Computed values

- gaseous ReO2Br⁻, doublet, anion of: bromodioxorhenium: ωB97X-D3(BJ) Re–O distance (center to ligand) 1.711 angstrom, Re–Br interatomic distance 2.446 angstrom, bond angle ∠(Br–Re–O) 118 °, θ_O-Re-O 124 °
- gaseous ReOF4⁺, singlet, cation of: tetrafluorooxorhenium: ωB97X-D3(BJ) Re–O interatomic distance 1.628 angstrom, Re–F distance (center to ligand) 1.793 angstrom, F-Re-F bond angle (min.) 86 °, largest F–Re–F bond angle 151 °, smallest F–Re–O valence angle 104 °, maximum F–Re–O valence angle 105 °
- gaseous Re(OH)⁻, sextet, anion of: hydroxorhenium: ωB97X-D3(BJ) Re–O interatomic distance 2.047 angstrom
- gaseous ReOCl3⁺, doublet, cation of: trichlorooxorhenium: ωB97X-D3(BJ) Re–O interatomic distance 1.643 angstrom, min. Re-Cl distance (centre to ligand) 2.164 angstrom, maximum Re–Cl distance (central atom to ligand) 2.170 angstrom, Cl-Re-Cl bond angle (min.) 100 °, largest Cl–Re–Cl bond angle 111 °, smallest Cl–Re–O valence angle 107 °
- gaseous ReOBr, name: bromooxorhenium: ωB97X-D3(BJ) Re–O interatomic distance 1.656 angstrom, Re–Br interatomic distance 2.356 angstrom, bond angle ∠(Br–Re–O) 132 °
- gaseous ReO, name: rhenium monoxide: ωB97X-D3(BJ) (remark: a ground state's spin is unsure; lacks the spin-orbit correction) Re–O interatomic distance 1.674 angstrom
- gaseous ReO2H⁺, doublet, cation of: hydridodioxorhenium: ωB97X-D3(BJ) Re–O distance (center to ligand) 1.650 angstrom, Re–H interatomic distance 1.651 angstrom, bond angle ∠(H–Re–O) 102 °, θ_O-Re-O 110 °
- gaseous ReO3(NH2), name: amidotrioxorhenium: ωB97X-D3(BJ) Re–O distance (center to ligand) 1.692 angstrom, Re–N interatomic distance 1.915 angstrom, smallest N–Re–O valence angle 107 °, maximum N–Re–O valence angle 111 °, O-Re-O bond angle (min.) 110 °, largest O–Re–O bond angle 113 °
- gaseous ReOCl⁻, doublet, anion of: chlorooxorhenium: ωB97X-D3(BJ) Re–O interatomic distance 1.694 angstrom, Re–Cl interatomic distance 2.338 angstrom, bond angle ∠(Cl–Re–O) 179 °
- gaseous ReO3Et: PBE0-D3(BJ) R(Re-O), central atom-ligand 1.692 angstrom, R(Re-C), central atom-ligand 2.073 angstrom, intrinsic atomic orbital charge on the central Re 1.96 e, QTAIM atomic charge q(Re) at the central atom 2.68 e
- gaseous ReO2Cl2⁺, singlet, cation of: dichlorodioxorhenium: ωB97X-D3(BJ) Re–O distance (center to ligand) 1.653 angstrom, Re–Cl distance (center to ligand) 2.164 angstrom, θ_Cl-Re-Cl 113 °, bond angle ∠(Cl–Re–O) 109 °, θ_O-Re-O 107 °
- gaseous Re(OMe)⁻, sextet, anion of: methoxorhenium: ωB97X-D3(BJ) Re–O interatomic distance 2.045 angstrom
- gaseous Re(OH)4⁺, singlet, cation of: tetrahydroxorhenium: ωB97X-D3(BJ) Re–O distance (center to ligand) 1.805 angstrom, O-Re-O bond angle (min.) 94 °, largest O–Re–O bond angle 143 °
- gaseous ReOF2⁻, triplet, anion of: difluorooxorhenium: ωB97X-D3(BJ) (remark: a ground state's spin is unsure) Re–O interatomic distance 1.706 angstrom, Re–F distance (center to ligand) 1.946 angstrom, θ_F-Re-F 82 °, bond angle ∠(F–Re–O) 139 °
- gaseous ReO2Br, name: bromodioxorhenium: ωB97X-D3(BJ) Re–O distance (center to ligand) 1.676 angstrom, Re–Br interatomic distance 2.345 angstrom, bond angle ∠(Br–Re–O) 123 °, θ_O-Re-O 115 °
- gaseous Re(OH)2⁺, triplet, cation of: dihydroxorhenium: ωB97X-D3(BJ) (remark: a ground state's spin is unsure) Re–O distance (center to ligand) 1.768 angstrom, θ_O-Re-O 180 °
- gaseous ReO2F, name: fluorodioxorhenium: ωB97X-D3(BJ) Re–O distance (center to ligand) 1.673 angstrom, Re–F interatomic distance 1.838 angstrom, bond angle ∠(F–Re–O) 124 °, θ_O-Re-O 112 °
- gaseous ReO2(NH2), name: amidodioxorhenium: ωB97X-D3(BJ) Re–O distance (center to ligand) 1.684 angstrom, Re–N interatomic distance 1.893 angstrom, bond angle ∠(N–Re–O) 121 °, θ_O-Re-O 119 °